First-principles data

Within GGA-PBEsol, Au8Cs2Rb2AsP3 (C222) (remark: doubtful) is found to have an electron effective mass m* of 0.27 m_0. the (010) Al4AuPtBa2 surface (Amm2) (8.5 Å thin film) was studied in GGA-PBEsol, where its surface energy equals 1.11 J m-2.